[HSE06-D3(BJ)//r2SCAN+rVV10] amorphous SiO2 with 4.1 F/nm², ligand transfer F* + Ga(NMe2)3 → NMe2* + GaF(NMe2)2, which hands NMe2 to a top Si atom (originally bonded to 3 O and 1 F), 1.45 nm² cell (remark: r2SCAN+rVV10 missed its lab check on barriers; a lower path may exist; one patch of a glass that a learned potential made; the saddle may be that of another motion; the surface is metastable, as it has a lower form): energy barrier from the adsorbed state = 0.62 eV, energy of the TS referenced to the separated reactants = -0.19 eV, reverse barrier (from the adsorbed state) = 1.00 eV
[RPBE//r2SCAN+rVV10] β-Si3N4(0001) (NH2: 6.0/nm², NH: 6.0/nm²), reaction N-Al(NH2)(OiPr)* + NH3 → N-Al(NH2)2* + iPrOH (co-reactant's ligand exchange; following N-H* + AlMe2(OiPr) → N-AlMe(OiPr)* + CH4 and then N-AlMe(OiPr)* + NH3 → N-Al(NH2)(OiPr)* + CH4; the grafted Al is bonded to one N and two NH2 of the surface), 1.50 nm² cell (remark: r2SCAN+rVV10 missed its lab check on barriers; other bonds change too): reaction barrier with respect to the adsorbed initial state = 2.03 eV
[r2SCAN+rVV10] H-terminated Ge(110) (one H per surface Ge atom), etch step (*Ge)(*GeH)2Ge(OCH3) + HF(g) → (*Ge)(*GeH)GeF(OCH3) + *GeH2 (HF breaking the Ge-Ge chain bond), 1.36 nm² cell (remark: this method missed its lab check on barriers): activation energy Ea with respect to the adsorbed reactant state = 2.14 eV, ΔE‡ measured from the separated reactants = 1.63 eV, reverse barrier height = 1.11 eV
[HSE06-D3(BJ)//r2SCAN+rVV10 with a ωB97M-V cluster correction] Si(111) with one H on each top Si atom, etch step (*Si)GeBr3 + Br(g) → *Si• + GeBr4(g) (Br• breaking the last Ge-Si back bond, from the Ge side), 1.15 nm² cell (remark: r2SCAN+rVV10 missed its lab check on barriers; a barrierless path may exist; its electronic state is in doubt; semilocal DFT tends to lower or remove radicals' barriers): energy barrier from the adsorbed state = 0.74 eV, ETS − E_products(ads) = 1.15 eV, effective activation energy Ea,eff (largest uphill climb from any state to a later one, desorption included) = 0.74 eV